Computed values

Crystal; Symmetry; Case; Functional; Remark; Classical thermal barrier for electron capture from the 1D configuration-coordinate model, starting charge state +1 [eV]
monoclinic hafnium oxide; P21/c, #14; complex of substitutional N on the O site and a H interstitial defect, 3-fold Hf-coordinated O site, mean distance 2.08 Å, total magnetic moment 1 μB for q = +1 and 0 μB for q = 0; r2SCAN meta-GGA; "one charge is never the lowest (negative U); such barriers missed their lab check, and real ones can be far lower"; 1.47